Calculated properties

Crystal	Case	Functional	Remark	Arrhenius activation energy E_a with the adsorbed state as initial state, T = 250 °C [eV]	log10 of the rate constant from the adsorbed state in s⁻¹ at 250 °C	Common logarithm of the rate coefficient for the reverse process (per second) at 250 °C	log10 of the reaction probability per surface collision at 250 °C
OH-terminated amorphous HfO2 (6.7 OH nm⁻²)	reaction [C3H3N2]H* + Hf(NMe2)4 → [C3H3N2]Hf(NMe2)3* + HNMe2 (Hf(NMe2)4 = tetrakis(dimethylamido)hafnium) at a full inhibitor layer of imidazole (bound by imidazole + OH* → C3H3N2* + H2O; 3.3 per nm²), less one molecule per cell,, 1.19 nm² surface unit cell, gas-phase pressure of 10 Pa	transition-state theory on optB88-vdW//r2SCAN+rVV10	not checked against measurements; an unconfirmed saddle; one patch of a glass that a learned potential made; other bonds change too; with estimated vibrations	0.08	10.0	8.6	0.0